HSE12 run on tetragonal SrCaB4C4 in P4/nbm, no. 125 (remark: doubtful: it includes the strain energy of another functional's geometry) finished: ΔE vs. I422 order = -11.01 meV/atom